Calculated properties

crystal  system  method  remark  result
Mg on Ga's site with added H near the interface of amorphous HfO2 on amorphous InGaZnO4  3.1 Å into the amorphous InGaZnO4 from interface 1  HSE06  one site in one model; its depth differs with its charge; not checked against measurements  binding energy (positive if bound) relative to a free H atom (Fermi level at the VBM of amorphous InGaZnO4) 5.98 eV; binding energy (positive if bound) relative to a free H atom (Fermi level at mid-gap of amorphous InGaZnO4) 4.67 eV
near-interface P–H complex (P on the Si site) in HfO2/Si(001)  interface 1 (HfO2 on the upper Si(001) face), 0.4 Å into the Si  HSE06  one site in one model; includes a wider rearrangement of the stack; not checked against measurements  binding energy (positive if bound) relative to a free H atom (Fermi level at mid-gap of Si) 1.79 eV; binding energy (positive if bound) relative to a free H atom (Fermi level at the CBM of Si) 2.93 eV
vacancy on an O site with H incorporated, near the interface of Al2O3 on GaAs(001) with Ga termination  0.1 Å into the amorphous Al2O3 from interface 1, the upper cation-terminated (001) face of GaAs against Al2O3  HISS  one site in one model; includes a wider rearrangement of the stack; a lower structure may be missing; its depth differs with its charge; not checked against measurements  binding energy (positive if bound) relative to a free H atom (Fermi level at the VBM of GaAs) 2.90 eV; binding energy (positive if bound) relative to a free H atom (Fermi level at mid-gap of GaAs) 2.09 eV
Si on Ga's site with added H near the interface of Al2O3 on Al0.25Ga0.75N(0001)  3.4 Å inside Al0.25Ga0.75N from interface 1, Al2O3/Al0.25Ga0.75N on the (0001) Ga face  HISS  one site in one model; not checked against measurements  binding energy (positive if bound) relative to a free H atom (Fermi level at the CBM of Al0.25Ga0.75N) 1.79 eV
an N dangling bond (backed by three Ga) with added H near the interface of Si3N4 on GaN(1-100)  1.1 Å into the GaN from interface 2  HISS  one site in one model; a lower structure may be missing; not checked against measurements  binding energy (positive if bound) relative to a free H atom (charge 0 before and after) 4.74 eV; binding energy (positive if bound) relative to a free H atom (Fermi level at the VBM of GaN) 4.74 eV; binding energy (positive if bound) relative to a free H atom (Fermi level at mid-gap of GaN) 4.74 eV; binding energy (positive if bound) relative to a free H atom (Fermi level at the CBM of GaN) 2.72 eV
C dangling bond (backed by three Si, a C adatom over a second-layer C) with added H near the interface of nitrided SiO2 on the polar faces of 4H-SiC  0.4 Å into nitrided a-SiO2 from interface 1 (Si-face 4H-SiC(0001)/SiO2)  HISS  one site in one model; a lower structure may be missing; the defect moves or rebonds away from this site; the same calculation in HSE06 missed its lab check  binding energy (positive if bound) relative to a free H atom (charge +1 before and after) 2.37 eV
Sn on Ga's site with added H near the interface of amorphous Al2O3 on β-Ga2O3(-201)  7.0 Å into the β-Ga2O3 from interface 1  HSE06  one site in one model; its depth differs with its charge; not checked against measurements  binding energy (positive if bound) relative to a free H atom (Fermi level at the VBM of β-Ga2O3) 4.85 eV; binding energy (positive if bound) relative to a free H atom (Fermi level at mid-gap of β-Ga2O3) 2.75 eV; binding energy (positive if bound) relative to a free H atom (Fermi level at the CBM of β-Ga2O3) 0.65 eV
Sn replacing In, plus added H, near the interface of an amorphous HfO2 layer on amorphous In2O3  3.0 Å into the a-In2O3 from interface 1  HSE06  one site in one model; includes a wider rearrangement of the stack; its depth differs with its charge; not checked against measurements  binding energy (positive if bound) relative to a free H atom (charge +3 before and after) 3.47 eV
C replacing O, plus added H, near the interface of an amorphous HfO2 layer on amorphous InGaZn4O7  0.2 Å into the a-HfO2 from interface 1  HSE06  one site in one model; includes a wider rearrangement of the stack; its depth differs with its charge; not checked against measurements  binding energy (positive if bound) relative to a free H atom (charge 0 before and after) 1.71 eV
As on Ga's site with added H near the interface of Al2O3 on cation-terminated In0.5Ga0.5As(001)  depth 0.6 Å in In0.5Ga0.5As from interface 1, upper cation-terminated In0.5Ga0.5As(001)/Al2O3 interface  HSE06  one site in one model; the passivant doesn't stay bonded at the defect; not checked against measurements  binding energy (positive if bound) relative to a free H atom (charge +2 before and after) 1.65 eV; binding energy (positive if bound) relative to a free H atom (charge 0 before and after) 2.00 eV
an O vacancy with added H near the interface of orthorhombic Hf0.5Zr0.5O2(100) on amorphous SiO2  0.3 Å into the orthorhombic Hf0.5Zr0.5O2 from interface 2  HISS  one site in one model; the defect moves or rebonds away from this site; the passivant doesn't stay bonded at the defect; includes a wider rearrangement of the stack; its depth differs with its charge; not checked against measurements  binding energy (positive if bound) relative to a free H atom (charge +1 before and after) 3.60 eV
regular Ge-Ge bond with added H near the GeO2/Ge(001) interface (model 2)  in the germanium, 0.0 Å away from interface 1  HSE06  one site in one model; the passivant doesn't stay bonded at the defect; not checked against measurements  binding energy (positive if bound) relative to a free H atom (Fermi level at the VBM of Ge) 2.63 eV; binding energy (positive if bound) relative to a free H atom (Fermi level at mid-gap of Ge) 2.30 eV; binding energy (positive if bound) relative to a free H atom (Fermi level at the CBM of Ge) 1.97 eV
O vacancy with added H near the interface of HfO2/SiO2 on Si(001) (model 2)  interface 1 (SiO2 on the upper Si(001) face), 0.0 Å into the Si  r2SCAN  one site in one model; not checked against measurements  binding energy (positive if bound) relative to a free H atom (charge 0 before and after) 1.54 eV; binding energy (positive if bound) relative to a free H atom (Fermi level at the VBM of Si) 2.18 eV; binding energy (positive if bound) relative to a free H atom (Fermi level at mid-gap of Si) 1.80 eV; binding energy (positive if bound) relative to a free H atom (Fermi level at the CBM of Si) 1.74 eV
near-interfacial V_O defect with one H atom added, a-La2O3 on a-SiO2  6.0 Å into the a-SiO2 from interface 1  r2SCAN  one site in one model; not checked against measurements  binding energy (positive if bound) relative to a free H atom (charge 0 before and after) 1.74 eV; binding energy (positive if bound) relative to a free H atom (Fermi level at mid-gap of amorphous La2O3) 1.74 eV
C substituting for O together with added H near the amorphous SiO2/amorphous InGaZnO4 interface (structural model 2)  3.4 Å into the a-InGaZnO4 from interface 2  HSE06  one site in one model; not checked against measurements  binding energy (positive if bound) relative to a free H atom (charge -1 before and after) 4.09 eV
P on Si's site with added H near the interface of SiO2 on Si0.75Ge0.25(001) strained to Si  d_int = 3.5 Å (in Si0.75Ge0.25, from interface #1)  HSE06  one site in one model; the passivant doesn't stay bonded at the defect; not checked against measurements  binding energy (positive if bound) relative to a free H atom (Fermi level at the VBM of Si0.75Ge0.25) 1.07 eV; binding energy (positive if bound) relative to a free H atom (Fermi level at mid-gap of Si0.75Ge0.25) 1.34 eV; binding energy (positive if bound) relative to a free H atom (Fermi level at the CBM of Si0.75Ge0.25) 1.80 eV